First-principles data

## YMo2Si2C (P4/mmm)
r²SCAN+D3(BJ)-ATM results
DOS within ~0.4 eV of EF: 0.489 states/eV per atom

## ordered Hf1.5Zr0.5CS (#156), neutral sulfur on the carbon site (S_{C}) (next to 3 Hf and 3 Zr), 32-site supercell, all Δμ = 0 relative to the elemental phases
PBEsol results
E_form: 0.6 eV

## Sc4Ag2CuAl (#166)
PBEsol results
DOS within ~0.4 eV of EF: 0.891 states/eV per atom

## AsSeCl (#12), two-dimensional (2D) nanosheet, 3-layer slab
PET-OMat-S+D3(BJ) (machine-learned potential) results
cleavage energy: 0.3 J/m2

## Co5Pt4Ni4(101) (#87), 10.2-Å-thick slab
EAM (force field) results
surface energy σ: 2.6 J/m2

## TaNbMoMn(110) (#99), 11.0-Å-thick slab
MS0 results
remark: doubtful: the cells may be in different spin or electronic states, so their differences needn't come from the stated change
DOS within ~0.2 eV of EF: 0.830 states/eV per atom

## Ti5NbRu6 (#71), neutral nitrogen interstitial (N_{i}), calculated in a cell of 24 atoms
r2SCAN results
largest displacement magnitude among host-lattice atoms: 0.386 angstrom

## Ta2NbWS8 (#156), neutral tungsten vacancy (V_{W}), calculated in a cell of 48 atoms
r²SCAN+rVV10 results
mean outward displacement of first-shell atoms from the defect site: 0.074 angstrom
largest displacement magnitude among host-lattice atoms: 0.115 angstrom

## Sn2Ge3C (#44)
HISS results
DOS within ~0.2 eV of EF: 0.080 states/eV per atom

## SnZnSeTe, neutral zinc vacancy (V_{Zn}) in a sheet, calculated in a cell of 36 atoms
HSE06 results
calculated largest eigenvalue gap in the neighborhood of the Fermi level: 1.390 eV

## PtNiCu2Al6(010) (#8), 8.3-Å-thick slab
PBEsol results
surface energy σ: 1.5 J/m2

## YTe2 (#129), neutral nitrogen interstitial (N_{i}), calculated in a cell of 24 atoms
HSE03 results
remark: doubtful
DOS within ~0.4 eV of EF: 0.325 states/eV per atom

## NiFe(100) (#129), 6.1-Å-thick slab
r2SCAN results
net magnetization: 1.8 μB per atom

## K2CdSnS4 (#5)
HSE06 results
length of lattice vector a: 9.595 angstrom
unit cell dimension b: 9.203 angstrom
c lattice constant: 7.147 angstrom

## ordered Cs0.75K0.25Au (#229)
AM05 results
remark: doubtful: the gap is so narrow that the bands may be inverted
directionally averaged hole effective mass (harmonic mean): 0.171 m0

## Ti3Fe2Ga(110) (#123), 8.2-Å-thick slab
PBEsol results
DOS within ~0.2 eV of EF: 0.655 states/eV per atom

## ScSb3Se4Te2 (#8), two-dimensional (2D) nanosheet, 1 ML
r²SCAN+D3(BJ) results
remark: doubtful
VBM depth below vacuum: 5.8 eV

## Zr2Ta3Ir (P63/mmc), neutral Zr vacancy, 36-atom cell
HSE06 results
remark: doubtful: the average over energy may be far from the value at the Fermi level itself, and can even change the other way
DOS within ~0.4 eV of EF: 0.594 states/eV per atom

## Ti7VC4 (#160)
PET-OMat-S (machine-learned potential) results
heat of formation: -0.6 eV/atom

## CaIrAl4Si2 (P4/mmm), Pb substituting for Si, 1 in 8
PBEsol results
DOS within ~0.4 eV of EF: 0.231 states/eV per atom

## LiNi2P2 (#139), magnesium substituting for lithium (Mg_{Li}), 1/5 substitution
WC results
remark: doubtful: it includes the strain energy of another functional's geometry
substitution energy E_sub: 0.1 eV

## Fr2SnI4, slab cut parallel to the (100) plane, about 12 Å thick, orientation given in the ordered crystal's axes, with chlorine in place of the outermost iodine
PBEsol results
mean NN distance: 3.149 angstrom
geometric thickness (center to center of the outermost atoms): 8.849 angstrom
nearest-neighbor distance between a substituted site and the rest of the film: 2.580 angstrom

## ordered GeS0.25Se0.75 (#7), chlorine substituting for selenium (Cl_{Se}) (site 2 of 3), 1/12 substitution
r²SCAN+rVV10 results
substitution energy E_sub: 0.3 eV

## Pt3Zn2 (#166)
HSE06 results
remark: doubtful: it includes the strain energy of another functional's geometry
heat of formation: -0.5 eV/atom

## ordered Na0.5Li0.5BeAs(11-20) (#164), 7.6-Å-thick slab
LDA results
calculated minimum direct band gap: 1.375 eV

## parkerite-type Ni3Bi2Se2, neutral bismuth vacancy (V_{Bi}) (site 1 of 2), calculated in a cell of 28 atoms
r2SCAN results
DOS within ~0.4 eV of EF: 0.381 states/eV per atom

## ordered AlP0.2As0.4Sb0.4 (#160), neutral aluminum vacancy (V_{Al}) (site 4 of 5), calculated in a cell of 70 atoms
r2SCAN results
remark: doubtful
total magnetic moment per cell: 1.003 Bohr magnetons

## Ni7Al (I4/mmm), (100) surface, 7.0 Å film
HSE06 results
remark: doubtful: it includes the strain energy of another functional's geometry
surface energy σ: 1.9 J/m2

## YAlN2(010) (#33), 10.5-Å-thick slab
HSE06 results
surface energy σ: 1.5 J/m2

## NaLiCaMgBr6 (#146)
HSE06 results
density: 3.412 g/cc
mean NN distance: 2.741 angstrom
length of lattice vector a: 7.102 angstrom
c lattice constant: 19.18 angstrom
Li–neighbour distance averaged over the 6 closest atoms: 2.807 angstrom
Na–neighbour distance averaged over the 6 closest atoms: 2.953 angstrom

## Zn2AlGa3Se8 (R-3m)
HSE06 results
heat of formation: -0.7 eV/atom

## TaNiP(100) (#62), 6.0-Å-thick slab
r2SCAN results
surface energy σ: 2.6 J/m2